Calculated properties

Formula  Space group  Functional  Remark  Enthalpy of mixing ΔH_mix from the P4/mmm end members BaSrZr₂O₆ and BaCaZr₂O₆ [meV/atom]
Ba₂SrCaZr₄O₁₂  I4/mmm, no. 139  PBEsol  doubtful: the cell and its end members may not have kept one structure  0.316